Calculated properties

DFT (PBE) run on t-zirconium oxide finished: energy difference ΔE with respect to the fluorite structure = -34.80 meV/atom